First-principles data

Q: What does r2SCAN meta-GGA give for SnPtS2Te2 [Imm2]?
A: The D(E) averaged from about 0.4 eV below to about 0.4 eV above E<sub>F</sub> is 0.177 states/eV per atom.

Task: estimate the r2SCAN meta-GGA result for VIr<sub>8</sub>Ni<sub>2</sub> [P-1].
Answer: D(E) averaged from about 0.4 eV below to about 0.4 eV above E<sub>F</sub> 0.946 states/eV per atom

Q: What does r2SCAN+rVV10 give for a neutral vacant oxygen site (site 5 of 5) in Sr<sub>3</sub>CaFe<sub>4</sub>O<sub>12</sub> [Amm2] (simulation box of 40 atoms)?
A: The D(E) averaged from about 0.4 eV below to about 0.4 eV above E<sub>F</sub> is 0.186 states/eV per atom, the spin polarization near the Fermi level is 1.03 %, the net μ<sub>spin</sub> per cell is 33.04 μ_B and the highest spin moment of any atom is 3.450 μ_B.

Task: estimate the HSE06 hybrid DFT result for a neutral Pt vacancy (next to 1 Hf and 11 Pt) in HfPt8 [I4/mmm] (27-atom cell).
Answer: D(E) averaged from about 0.4 eV below to about 0.4 eV above E<sub>F</sub> 0.622 states/eV per atom

Q: What does r2SCAN+SOC give for Sr<sub>6</sub>Au<sub>9</sub>Ag<sub>3</sub>Al<sub>10</sub>Cd<sub>2</sub> [P2] (two solute atoms far from each other)?
A: The D(E) averaged from about 0.4 eV below to about 0.4 eV above E<sub>F</sub> is 0.442 states/eV per atom.

Task: estimate the DFT-LDA result for L12 Ag<sub>3</sub>In.
Answer: D(E) averaged from about 0.4 eV below to about 0.4 eV above E<sub>F</sub> 0.302 states/eV per atom

Q: What does DFT (PBEsol) give for Sc substituting for Mg in AlB2-type MgB2 [P6/mmm] (1 in 24)?
A: The D(E) averaged from about 0.4 eV below to about 0.4 eV above E<sub>F</sub> is 0.221 states/eV per atom.

Q: What does r2SCAN meta-GGA give for FeCoSi [P-3m1]?
A: The D(E) averaged from about 0.4 eV below to about 0.4 eV above E<sub>F</sub> is 0.293 states/eV per atom, the spin polarization near the Fermi level is 47.17 % and the highest spin moment of any atom is 2.944 μ_B.

Q: What does DFT (PBEsol) give for Mg<sub>2</sub>RuSn [P6<sub>3</sub>/mmc] (remark: doubtful: the average over energy may be far from the value at the Fermi level itself, and can even change the other way)?
A: The D(E) averaged from about 0.4 eV below to about 0.4 eV above E<sub>F</sub> is 0.602 states/eV per atom.

Q: What does HSE06 hybrid DFT give for a neutral vacant aluminum site (site 1 of 5) in InAl<sub>5</sub>P<sub>4</sub>Sb<sub>2</sub> [P3m1] (simulation box of 48 atoms)?
A: The D(E) averaged from about 0.4 eV below to about 0.4 eV above E<sub>F</sub> is 0.162 states/eV per atom.

Task: estimate the SOGGA result for MgZr<sub>3</sub> [P4/mmm].
Answer: D(E) averaged from about 0.4 eV below to about 0.4 eV above E<sub>F</sub> 1.000 states/eV per atom

Q: What does DFT (PBEsol) give for rhombohedral perovskite LaCuO<sub>3</sub>?
A: The D(E) averaged from about 0.4 eV below to about 0.4 eV above E<sub>F</sub> is 0.264 states/eV per atom.

Task: estimate the r2SCAN+SOC result for a lead atom occupying a germanium lattice site in SrCo<sub>2</sub>GeP [I4mm] (1/5 substitution).
Answer: D(E) averaged from about 0.4 eV below to about 0.4 eV above E<sub>F</sub> 0.542 states/eV per atom

Task: estimate the r2SCAN meta-GGA result for neutral interstitial phosphorus in Y<sub>8</sub>As<sub>3</sub>PS<sub>3</sub> [R-3m] (simulation box of 30 atoms).
Answer: D(E) averaged from about 0.4 eV below to about 0.4 eV above E<sub>F</sub> 0.316 states/eV per atom

Q: What does r2SCAN+D3(BJ)-ATM+SOC give for Zr8Ti15VMo8 [I4mm]?
A: The D(E) averaged from about 0.4 eV below to about 0.4 eV above E<sub>F</sub> is 1.336 states/eV per atom.

Task: estimate the DFT (PBEsol) result for Sn substituting for As (site 1 of 4) in Hf3Ni4As4 [P1] (1 in 12).
Answer: D(E) averaged from about 0.4 eV below to about 0.4 eV above E<sub>F</sub> 0.387 states/eV per atom